With HSE12s, we obtain for Cd substituting for Cu in YCu2O4 in C2/c (1 in 8) a net spin moment of the cell of 3 μB and a largest spin moment on one atom of 0.787 μB. Calculations on the neutral Ac self-interstitial in NaAcTe$_{2}$ in R$\bar{3}$m (28-atom cell) with SCAN+rVV10 (remark: doubtful) yield a net spin moment of the cell of 0.492 μB and a largest spin moment on one atom of 0.040 μB. Calculations on a Sb atom occupying a Se lattice site in a sheet of Ga$_{2}$SeS (1 in 8) with r²SCAN yield a net spin moment of the cell of 1 μB and a largest spin moment on one atom of 0.224 μB. With r²SCAN, we obtain for Sr substituting for Rb in RbLaTl2Br6 in R3 (1 in 4) a net spin moment of the cell of 1 μB and a largest spin moment on one atom of 0.156 μB. With HSE06+D3(BJ), we obtain for the neutral S self-interstitial in ZrMo$_{3}$S$_{5}$Te$_{3}$ in P3m1 (36-atom cell) (remark: doubtful) a net spin moment of the cell of 2.014 μB. With GGA-PBEsol, we obtain for a Ga atom occupying an Ir lattice site in Ca$_{4}$IrO$_{6}$ in R$\bar{3}$c (1 in 4) a net spin moment of the cell of 4 μB and a largest spin moment on one atom of 0.645 μB. Calculations on a Br atom occupying a Cl lattice site in SmBi$_{2}$O$_{4}$Cl in P4/mmm (1 in 4) with HSE06 yield a net spin moment of the cell of 20 μB and a largest spin moment on one atom of 4.973 μB. Calculations on Re substituting for Al (4-fold site) in theta-Al2O3 in C2/m (12.5% Re) with LDA yield a net spin moment of the cell of 2.001 μB and a largest spin moment on one atom of 1.590 μB. Calculations on a neutral P vacancy (site 1 of 3) in Ga$_{4}$P$_{3}$Sb in P3m1 (32-atom cell) with r²SCAN (remark: doubtful: the moment doesn't fit the electron count, so bands are partly filled on this k-mesh) yield a net spin moment of the cell of 0.561 μB and a largest spin moment on one atom of 0.097 μB. Calculations on a Sb atom occupying a P lattice site in a sheet of AgP$_{2}$VS$_{6}$ (1 in 4) with PBEsol+SOC (remark: not the ground state) yield a net spin moment of the cell of 4 μB, a largest spin moment on one atom of 1.819 μB and a largest orbital moment on one atom, in size of 0.053 μB. Calculations on a neutral Ga vacancy (next to 3 As and 1 P) in Ga$_{3}$Al$_{3}$PAs$_{5}$ in Pm (24-atom cell) with LAK (remark: doubtful: the moment doesn't fit the electron count, so bands are partly filled on this k-mesh) yield a net spin moment of the cell of 1.138 μB and a largest spin moment on one atom of 0.315 μB. With BLYP, we obtain for a lead atom occupying an iron lattice site in Fe1 K2 O4 Tl1 in I-4 (substituted fraction x = 1/4) (remark: not the ground state) a net spin moment of the cell of 14 μB and a largest spin moment on one atom of 3.801 μB. Calculations on a Cu atom occupying a Zn lattice site in MgCdZnSe$_{3}$ in Cm (1 in 6) with GGA-PBEsol (remark: doubtful: the moment doesn't fit the electron count, so bands are partly filled on this k-mesh) yield a net spin moment of the cell of 0.834 μB and a largest spin moment on one atom of 0.252 μB. With r²SCAN, we obtain for a Sn atom occupying a Sb lattice site in Rb$_{3}$Na$_{2}$AuSb$_{2}$ in R$\bar{3}$m (1 in 8) a net spin moment of the cell of 1 μB and a largest spin moment on one atom of 0.190 μB. Calculations on an Al atom occupying a Ti lattice site in TiSnS$_{4}$ in P$\bar{3}$m1 (12.5% Al) with r2SCAN+D3(BJ) (remark: doubtful) yield a net spin moment of the cell of 0.996 μB. With GGA-PBEsol, we obtain for Se substituting for In in zinc-blende InP in F-43m (1 in 16) a net spin moment of the cell of 0.926 μB and a largest spin moment on one atom of 0.173 μB. With BLYP, we obtain for a Cr atom occupying a Ga lattice site in Ga$_{2}$Te$_{5}$ (digallium pentatelluride) in I4/m (1 in 8) a net spin moment of the cell of 3 μB and a largest spin moment on one atom of 3.410 μB. With r²SCAN, we obtain for C substituting for N in H4FeNBr3 in P63 (1 in 4) a net spin moment of the cell of 17 μB and a largest spin moment on one atom of 3.769 μB. With GGA-PBEsol, we obtain for a Pt atom occupying a Rh lattice site in BaRhSbO$_{6}$ in P312 (1 in 6) a net spin moment of the cell of 11 μB and a largest spin moment on one atom of 0.959 μB. With r²SCAN, we obtain for a Sc atom occupying a Mg lattice site in magnesium metasilicate post-perovskite (1 in 6) a net spin moment of the cell of 1 μB and a largest spin moment on one atom of 0.577 μB. Calculations on a neutral Li vacancy (site 5 of 5) in Li8TeSe3O16 in P2 (28-atom cell) with mBJ yield a net spin moment of the cell of 1 μB. Calculations on the neutral Te self-interstitial in WMo$_{2}$VTe$_{8}$ in P3m1 (36-atom cell) with r²SCAN yield a net spin moment of the cell of 3 μB and a largest spin moment on one atom of 1.334 μB. With GGA-PBEsol, we obtain for neutral antisite Ca on the In sublattice in double perovskite Ca$_{2}$OsInO$_{6}$ (40-atom cell) (remark: not the ground state) a net spin moment of the cell of 11 μB and a largest spin moment on one atom of 1.374 μB. Calculations on an In atom occupying a Zn lattice site (site 1 of 3) in Cd$_{5}$Zn$_{3}$Se$_{6}$Te$_{2}$ in R3m (1 in 9) with GGA-PBEsol (remark: doubtful: it relaxed to a cell whose proportions differ from the given one's by over 8%) yield a net spin moment of the cell of 0.105 μB and a largest spin moment on one atom of 0.022 μB. With LDA, we obtain for a neutral N interstitial in InAlN2 in Pmn21 (32-atom cell) a net spin moment of the cell of 1 μB and a largest spin moment on one atom of 0.588 μB. With GGA-PBEsol, we obtain for a Cr atom occupying a Ge lattice site in thortveitite-type scandium pyrogermanate (1 in 6) a net spin moment of the cell of 2 μB and a largest spin moment on one atom of 1.553 μB. Calculations on an O atom occupying a F lattice site in SrCuF$_{4}$ in I4/mcm (1 in 16) with vdW-DF-C09 yield a net spin moment of the cell of 3 μB and a largest spin moment on one atom of 0.826 μB. With r2SCAN+D3(BJ)-ATM, we obtain for a Zn atom occupying an Al lattice site in CaAl$_{2}$B$_{2}$O$_{7}$ in R32 (1 in 8) a net spin moment of the cell of 1 μB and a largest spin moment on one atom of 0.382 μB. With r2SCAN+rVV10, we obtain for an In atom occupying an Al lattice site in Mn$_{2}$CoAl in F$\bar{4}$3m (1 in 8) a net spin moment of the cell of 64 μB and a largest spin moment on one atom of 3.655 μB. With MS-PBEl, we obtain for a neutral In vacancy (site 4 of 4) in In4GaAl2N7 in Cm (28-atom cell) a net spin moment of the cell of 3.001 μB and a largest spin moment on one atom of 0.579 μB. With GGA-PBEsol, we obtain for Ag substituting for Mg in MgO2 in Pa-3 (1 in 16) a net spin moment of the cell of 1 μB and a largest spin moment on one atom of 0.378 μB. With GGA-PBEsol, we obtain for a Zn atom occupying a Cu lattice site in CuAlCl$_{4}$ (cuprous aluminum tetrachloride) in I$\bar{4}$ (20% Zn) a net spin moment of the cell of 1 μB and a largest spin moment on one atom of 0.401 μB.